{"compound": "RbCuC2", "space_group": "P42/mmc", "method": "HSE06 hybrid DFT", "theoretical band gap E_g [eV]": 3.2}
{"compound": "silicon carbide", "space_group": "Imm2", "system": "+1.5% (001) biaxial strain", "method": "vdW-DF3-opt1", "theoretical band gap E_g [eV]": 0.3, "measured": "unstrained SiC (phase not stated): band gap 3.0 eV (indirect)"}
{"compound": "MgHgS2", "space_group": "R-3m", "system": "at 4 GPa", "method": "QSGW", "theoretical band gap E_g [eV]": 3.1}
{"compound": "tungsten trifluoride", "space_group": "C2/m", "system": "+1.6% (001) biaxial strain", "method": "r2SCAN+rVV10", "theoretical band gap E_g [eV]": 0.7}